First-principles data

- cyclo-CH(O)CHCHCHCHCH adsorption structure on Mo(111): rev-vdW-DF2 shortest interfacial O–Mo bond, adsorbate O to surface Mo 2.12 Å, shortest interfacial C–Mo bond, adsorbate C to surface Mo 2.18 Å, d(O–C) in the adsorbate 1.46 Å, longest C-C bond length in the adsorbate 1.54 Å